First-principles data

Within r2SCAN+rVV10, Cd₂Sn₂AsP₃ [#5] is found to have a phononic thermal conductivity κ_ph parallel to the crystallographic a axis at room temperature from the BTE at the r2SCAN level of 12.11 W/mK, a lattice thermal conductivity along the b axis at room temperature (BTE, r2SCAN) of 11.18 W/mK, a κ_L,c(300 K) from DFT (r2SCAN) + phonon BTE of 12.18 W/mK, a Λ at κ_cum/κ_L = 0.5 (r2SCAN phonon BTE, 300 K) of 321.9 nm, an average LTC at room temperature excluding isotope scattering, from r2SCAN Boltzmann transport calculations of 12.24 W/mK and a four-phonon contribution to the total scattering rate of heat-carrying phonons at room temperature (BTE, r2SCAN) of 17.9 %. ScSbO₄ [#30] was studied in r2SCAN, where its phononic thermal conductivity κ_ph parallel to the crystallographic a axis at room temperature from the BTE at the r2SCAN level equals 16.90 W/mK, its lattice thermal conductivity along the b axis at room temperature (BTE, r2SCAN) equals 19.22 W/mK, its κ_L,c(300 K) from DFT (r2SCAN) + phonon BTE equals 18.09 W/mK, its Λ at κ_cum/κ_L = 0.5 (r2SCAN phonon BTE, 300 K) equals 70.1 nm, its average LTC at room temperature excluding isotope scattering, from r2SCAN Boltzmann transport calculations equals 18.15 W/mK and its four-phonon contribution to the total scattering rate of heat-carrying phonons at room temperature (BTE, r2SCAN) equals 2.0 %.